## hydroxylated α-Al2O3(1-102) (4.1 nm⁻² terminal OH, 4.1 nm⁻² bridging OH), etch step *Al + *OH + HF(g) + NH3(g) → *Al-F + H2O(g) + NH3(g) (HF turning OH into H2O, with NH3 as the proton's relay), 1.22 nm² cell
rev-vdW-DF2//r2SCAN+rVV10 results
remark: not checked against measurements; a better way to the gas may need less
desorption energy of both gaseous products: 2.54 eV